When a (010) slab of Co2AgCu2Al5 [Cm, no. 8] (4.0 Å film) is calculated with HSE06, the work function φ is 4.3 eV.
When the (010) surface of Ca2SnTe3 [Immm] (9.5 Å film) is calculated with HISS, the calculated min. direct gap is 1.949 eV.
When a (100) slab of MgCuZn2Se4 [I-42m, no. 121] (5.6 Å film) is calculated with PBEsol, the surface energy γ is 0.9 J/m².
When Ca3Cu [P4/mmm, no. 123] is calculated with HSE06, the density of states within about 0.4 eV of the Fermi energy is 0.759 states/eV per atom.
We ran PBEsol on O substituting for N (site 2 of 4) in YScN2 [P2/m] (1 in 12) and found that its calculated E_LUMO − E_HOMO is 0.000 eV.
We ran HSE06 on a neutral B interstitial defect (B_i) in SrCu [Pnma, no. 62] (32-atom cell) and found that its density of states within about 0.4 eV of the Fermi energy is 0.484 states/eV per atom.
We ran r²SCAN on substitutional Al on the Sb site (Al_Sb) in Ti7Nb3Ga3Sb3 [P-62m, no. 189] (1 in 6) and found that its density of states within about 0.4 eV of the Fermi energy is 0.776 states/eV per atom.
When a neutral Zn-on-In antisite defect (Zn_In) in Y2Zn2In [P4/mbm, no. 127] (30-atom cell) is calculated with PBEsol, the density of states within about 0.4 eV of the Fermi energy is 0.793 states/eV per atom.
When a neutral As-on-Au antisite defect (As_Au) in LaAuAs [P3m1, no. 156] (27-atom cell) is calculated with PBEsol (remark: doubtful: a reported test of magnetic order or of stability may not show what is said of it), the density of states within about 0.4 eV of the Fermi energy is 0.410 states/eV per atom.
We ran r²SCAN on the neutral Y vacancy (V_Y) (12-fold site) in Y6GaBi2 [P-62m, no. 189] (27-atom cell) and found that its average outward movement of the atoms coordinating the defect site is -0.100 angstrom and its max. displacement of host atoms is 0.896 angstrom.
When the neutral Ca vacancy (V_Ca) in ordered Ba0.5Ca0.5CuSi [P-3m1, no. 164] (24-atom cell) is calculated with HSE06 (remark: doubtful: the average over energy may be far from the value at the Fermi level itself, and can even change the other way), the density of states within about 0.4 eV of the Fermi energy is 0.484 states/eV per atom.
We ran HSE06 on a (11-20) slab of GaAl3N3As [P3m1, no. 156] (4.9 Å film) and found that its calculated E_gap is 1.6 eV.
When a neutral Ni self-interstitial (Ni_i) in Ni2AgTe3 [P-3m1, no. 164] (36-atom cell, from the pure elements) is calculated with HSE06 (remark: doubtful: it includes the strain energy of another functional's geometry), the defect formation energy is 0.3 eV.
When the (11-20) surface of CuSiAsS [R3m] (3.8 Å film) is calculated with HSE06 (remark: doubtful: it includes the strain energy of another functional's geometry), the surface energy γ is 0.5 J/m².
When a (100) slab of Pb3SSe2 [P21/m, no. 11] (14.8 Å film) is calculated with optPBE-vdW, the electron affinity is 4.2 eV.
When Ta3V2C5 [C2/m, no. 12] is calculated with PET-OMAD-S (machine-learned potential), the enthalpy of formation is -0.6 eV atom⁻¹.
We ran r²SCAN+D4 on ordered Cd0.2Zn0.8S0.8Se0.2 [I-4m2, no. 119] and found that its mean atomic volume is 21 Å3/atom.
When Ni3Sb [Pm-3m, no. 221] is calculated with TM, the density of states within about 0.2 eV of the Fermi energy is 0.894 states/eV per atom and the mean Fermi velocity ⟨v_F⟩ is 2.700 10⁵ m/s.
When dilithium oxide [P42/mnm, no. 136] is calculated with PBEsol, the calculated largest gap near E_F is 3.476 eV and the calculated E_LUMO − E_HOMO is 3.476 eV. Experiment gives Li2O (Fm-3m) a band gap of 8.0 eV (single crystal).
When Li2HgHF6 [C2/m, no. 12] is calculated with PBEsol, the mean atomic volume is 11 Å3/atom.
When NaRhSe2 [R-3m] is calculated with HSE06, the average electron effective mass is 0.29 m_e.
When the (010) surface of Ga5P2AsSb2 [Imm2] (8.1 Å film) is calculated with r²SCAN+rVV10, the surface energy γ is 0.8 J/m².
We ran PET-OMat-S (machine-learned potential) on substitutional Cd on the In site (Cd_In) in HgInAsSe [R3m, no. 160] (1 in 7) and found that its energy of substitution is 0.6 eV.
We ran HSE06 on a (100) slab of Sc6CN2 [C2/m, no. 12] (6.9 Å film) and found that its density of states within about 0.2 eV of the Fermi energy is 0.575 states/eV per atom.